* bare Ru(0001), reaction Hf(MeCp)2Me(OMe) → C14H19HfO* + H* (by C-H scission; Hf(MeCp)2Me(OMe) = methoxo(methyl)bis(methylcyclopentadienyl)hafnium) at a full inhibitor layer of pyridine (bound by pyridine → pyridine*; 2.5 per nm²), 1.57 nm² cell: r2SCAN+rVV10 (remark: the inhibitors move aside, over an unknown barrier) interatomic distance between the reacting carbon and hydrogen atoms at the transition state 1.57 Å, interatomic distance between the reacting hydrogen and ruthenium atoms at the transition state 1.64 Å, interatomic distance between the reacting carbon and ruthenium atoms at the transition state 2.34 Å
* bare (110) face of tungsten, reaction Mo(cht)(CO)3 → C10H7MoO3* + H* (by C-H scission; Mo(cht)(CO)3 = tricarbonyl(cycloheptatriene)molybdenum) at a full inhibitor layer of acetic acid (bound by AcOH → C2H3O2* + ½ H2; 7.4 per nm²), less one molecule per cell,, 1.48 nm² cell: r2SCAN+rVV10 interatomic distance between the reacting carbon and hydrogen atoms at the transition state 1.72 Å, interatomic distance between the reacting hydrogen and tungsten atoms at the transition state 3.38 Å, interatomic distance between the reacting carbon and tungsten atoms at the transition state 3.76 Å
* bare (110) face of molybdenum, reaction Hf(NMe2)4 → C8H23HfN4* + H* (by C-H scission; Hf(NMe2)4 = tetrakis(dimethylamido)hafnium) at a full inhibitor layer of acetic acid (bound by AcOH → C2H3O* + O* + ½ H2; 3.9 per nm²), less one molecule per cell,, 1.54 nm² cell: r2SCAN+rVV10 (remark: an unconfirmed saddle) interatomic distance between the reacting carbon and hydrogen atoms at the transition state 1.42 Å, interatomic distance between the reacting hydrogen and molybdenum atoms at the transition state 1.91 Å, interatomic distance between the reacting carbon and molybdenum atoms at the transition state 2.64 Å
* bare (111) face of copper, reaction Hf(OtBu)4 → C16H35HfO4* + H* (by C-H scission; Hf(OtBu)4 = tetrakis(tert-butoxo)hafnium) at a full inhibitor layer of ethanol (bound by EtOH → C2H5O* + ½ H2; 4.7 per nm²), 1.48 nm² cell: r2SCAN+rVV10 (remark: an unconfirmed saddle; the inhibitors move aside, over an unknown barrier) interatomic distance between the reacting carbon and hydrogen atoms at the transition state 1.76 Å, interatomic distance between the reacting hydrogen and copper atoms at the transition state 1.86 Å, interatomic distance between the reacting carbon and copper atoms at the transition state 2.13 Å